acanthite Ag2S: calculated and measured properties

Band gap
- calculated, LDA: 0.57 eV
- calculated, PBEsol: 0.77 eV
- measured: 0.9 eV (α, acanthite, 300 K, direct)
- measured: 1.0 eV (low-temperature monoclinic, 298 K)